Calculated properties

Ca₄SbTe₃ in Pm-3m, No. 221 / r2SCAN+rVV10 / states at Fermi level with spin-orbit coupling: 0.42 per eV per atom
NiCuAuZn in Pmmm, No. 47 / r²SCAN / states at Fermi level with spin-orbit coupling: 0.25 per eV per atom
La₃PtGe₃ in C2/m, No. 12 / r²SCAN / states at Fermi level with spin-orbit coupling: 0.33 per eV per atom
Hf₄CoCuP₂ in Pm, No. 6 / r²SCAN / states at Fermi level with spin-orbit coupling: 0.48 per eV per atom / cohesive energy with spin-orbit coupling: 5.82 eV/atom